Calculated properties

According to r2SCAN + spin-orbit coupling, mobile electrons in NaSmTe2 [R-3m, #166] (remark: The undoped crystal's own electrons and holes change the coefficient by 10 μV/K or more up to 10¹⁸ per cm³ at 900 K, and the second set's often at heavier doping and lower temperature too. Those values hang on the gap, and on giving electrons and holes the same relaxation time. r2SCAN usually makes a gap too narrow. In the DFT code and without spin-orbit coupling, HSE06 gives these bands a gap of 1.72 eV) has a Seebeck coefficient at 600 K and a carrier concentration of 1e+18 cm⁻³ of -607 uV/K, a Seebeck coefficient at 600 K and a carrier concentration of 1e+19 cm⁻³ of -410 uV/K, a Seebeck coefficient at 600 K and a carrier concentration of 1e+20 cm⁻³ of -219 uV/K and a Seebeck coefficient at 600 K and a carrier concentration of 1e+21 cm⁻³ of -76 uV/K.